Computed values

At the DFT-HSE06 level, a neutral C self-interstitial (C<sub>i</sub>) in Sc<sub>8</sub>C<sub>3</sub>O (R-3m) (supercell of 48 atoms) shows a density of states within about 0.4 eV of the Fermi level of 0.363 states/eV per atom.

At the r²SCAN+SOC level, In substituting for Mg (In<sub>Mg</sub>) in CaMgLaAg (P4mm) (1 out of 8) shows a density of states within about 0.4 eV of the Fermi level of 0.806 states/eV per atom.